First-principles data

Q: What does DFT (PBEsol) give for Cd₈S₇Se (Cmmm)?
A: The lattice constant a is 7.692 Å, the lattice constant b is 21.74 Å and the lattice constant c is 3.843 Å.

Task: estimate the r2SCAN meta-GGA result for WTiSi₂ (P-6m2).
Answer: density of states within about 0.2 eV of the Fermi level 0.410 states/eV per atom and mean Fermi velocity 4.737 10⁵ m/s

Q: What does DFT-LDA give for a slab cut parallel to the (110) plane of CoNiAl₂ (slab thickness of about 10 Å)?
A: The calculated band gap is 0.00 eV.

Q: What does DFT (PBE) give for Nb-site Mo in KNbF₆ (P4₂/mcm) (substituted fraction x = 1/4)?
A: The net spin moment of the cell is 1 μB and the largest spin moment on one atom is 0.822 μB.

Q: What does MS2 give for a neutral vacancy on the Mg sublattice in MgZnHf₂O₆ (R3) (40-atom simulation cell)?
A: The net spin moment of the cell is 2 μB and the largest spin moment on one atom is 0.359 μB.

Q: What does PET-OMAD-S (machine-learned potential) give for In4AlGaP6 (P1)?
A: The bulk modulus is 70 GPa.

Q: What does DFT (PBEsol) give for Sc₂GeSiO₇ (Cm)?
A: The lattice constant b is 8.612 Å, the lattice constant c is 4.823 Å, the density is 3.824 g/cm³, the mean distance to the nearest neighbour is 1.753 Å, the β of the conventional cell is 102.4 ° and the mean distance from Sc to its 6 nearest neighbours is 2.120 Å.

Task: estimate the DFT (PBEsol) result for Mg-site Ga in C15b Laves phase MgCu₄Sn (substituted fraction x = 1/4).
Answer: density of states within about 0.4 eV of the Fermi level 0.194 states/eV per atom